Compound & Space group & System & Functional & Remark & Result \\
\hline
Ba2TiMnSe6 & P-3m1, trigonal & - & r²SCAN & not the ground state; doubtful: it includes the strain energy of another functional's geometry & ΔHf -1.52 eV/atom \\
Y4AlS6 & C2, monoclinic & - & TASK & - & calculated band gap 0.00 eV \\
ordered Cd0.25Hg0.5Zn0.25S & I-42m, tetragonal & (100)-oriented surface, 11.5 Å film & HSE06 & - & valence band maximum below the vacuum level 6.96 eV \\
Y2Pt6Al & C2/m, monoclinic & (001)-oriented surface, 6.0 Å film & HSE06 & - & vacuum work function 4.47 eV \\
RbGaP & C2/m, monoclinic & (010)-oriented surface, 9.9 Å film & HSE06 & - & calculated band gap 0.96 eV \\
B3P2Sb & P3m1, trigonal & neutral boron-on-phosphorus antisite defect (site 4 of 4), 48-atom cell, from the pure elements & AM05 & doubtful: it includes the strain energy of another functional's geometry & E_form 2.83 eV \\
Pb4CdSeSTe3 & Cm & - & PBEsol & - & calculated band gap 0.28 eV \\
B20 CoSi & - & silver atom occupying a silicon lattice site, 1 in 16 & r²SCAN+rVV10 & doubtful: the moment doesn't fit the electron count, so bands are partly filled on this k-mesh & calculated ε(lowest unoccupied) − ε(highest occupied) 0.000 eV \\